DFT results

r²SCAN+rVV10 gives Al₄NbNi₂Ru₃(010) surface (space group Amm2) (8.4 Å thick layer) a DOS near EF (about ±0.2 eV) of 0.494 states/eV per atom.
HISS predicts that InPt₄(001) surface (space group Imma) (13.9 Å thick layer) has a DOS near EF (about ±0.2 eV) of 0.435 states/eV per atom.
optB88-vdW predicts that AsNi₅Te₂ (space group I4/mmm) has a DOS near EF (about ±0.2 eV) of 0.727 states/eV per atom.
DFT-PBEsol gives the (100) surface of Sc2S (space group P4/nmm) (10.8 Å film) a DOS near EF (about ±0.2 eV) of 0.855 states/eV per atom.